Computed values

Compound, Symmetry, Theory, Calculated least direct gap [eV]
monoclinic HgC3NH10I3, P2_1/c, HSE06, 3.12